Simulation summary

Within r2SCAN, MgPt2Si [Cmcm] is found to have an average energy of a set of vacancies of 1.20 eV. ZrCu2Zn9 [I4_1/amd] was studied in r2SCAN, where its average energy of a set of vacancies equals 0.70 eV. Ni3Ge4 [C2/m] was studied in r2SCAN, where its average energy of a set of vacancies equals 1.04 eV. Within r2SCAN, Nb2CuAl3 [R-3m] is found to have an average energy of a set of vacancies of 2.71 eV. CoZn3 [P6_3/mmc] was studied in r2SCAN, where its average energy of a set of vacancies equals 0.83 eV. Within r2SCAN, ScCoSn [Pnma] is found to have an average energy of a set of vacancies of 1.70 eV. Heusler Co2TiGe was studied in r2SCAN, where its average energy of a set of vacancies equals 1.13 eV. Within r2SCAN, Zr5ZnSb2 [I4/mcm] is found to have an average energy of a set of vacancies of 1.93 eV. TiFeNi14 [P4/mmm] was studied in r2SCAN, where its average energy of a set of vacancies equals 1.17 eV. CaSc4Rh5 [P4/mmm] was studied in r2SCAN, where its average energy of a set of vacancies equals 1.68 eV. MnNi3Ge2 [P2_1/m] was studied in r2SCAN, where its average energy of a set of vacancies equals 0.78 eV. USi3 (uranium trisilicide) [Pm-3m] was studied in r2SCAN, where its average energy of a set of vacancies equals 1.45 eV. MnPt2 [I4_1/amd] was studied in r2SCAN, where its average energy of a set of vacancies equals 1.46 eV. Within r2SCAN, MnCoGa [P-3m1] is found to have an average energy of a set of vacancies of 0.68 eV. Within r2SCAN, Zr2CuSi2 [C2/m] is found to have an average energy of a set of vacancies of 2.05 eV. Within r2SCAN, TiGeSi [Cmcm] is found to have an average energy of a set of vacancies of 0.99 eV. SrLa2Fe6Si6 [I4/mmm] was studied in r2SCAN, where its average energy of a set of vacancies equals 2.01 eV. Cu3Al4 [Ia-3d] was studied in r2SCAN, where its average energy of a set of vacancies equals 0.10 eV. Ni2Si3 [Pnma] was studied in r2SCAN, where its average energy of a set of vacancies equals 0.94 eV. delta-Ni2Al3 was studied in r2SCAN, where its average energy of a set of vacancies equals 2.19 eV. Within r2SCAN, La9Co2Sn3 [P-3m1] is found to have an average energy of a set of vacancies of 0.97 eV. Within r2SCAN, MnFeAl2 [Pmmm] is found to have an average energy of a set of vacancies of 1.37 eV. ScNi2Ga [P63/mmc] was studied in r2SCAN, where its average energy of a set of vacancies equals 1.56 eV. Within r2SCAN, La3Cu4 [Immm] is found to have an average energy of a set of vacancies of 1.19 eV. Within r2SCAN, Ca3PtZn2 [Pnma] is found to have an average energy of a set of vacancies of 1.03 eV. Within r2SCAN, Zr3AlN [Cmcm] is found to have an average energy of a set of vacancies of 2.70 eV. Co2Ni3 [R-3m] was studied in r2SCAN, where its average energy of a set of vacancies equals 1.69 eV. W2Si [Fddd] was studied in r2SCAN, where its average energy of a set of vacancies equals 2.01 eV. Sr2InGe3 [Pnma] was studied in r2SCAN, where its average energy of a set of vacancies equals 1.13 eV. Within PBEsol, Nd2CoGe2 [C2/m] is found to have an average energy of a set of vacancies of 1.68 eV. Within r2SCAN, Zr7Pt3 [P6_3mc] is found to have an average energy of a set of vacancies of 2.32 eV. Fe2Ni5Ga [Fmmm] was studied in r2SCAN, where its average energy of a set of vacancies equals 1.30 eV.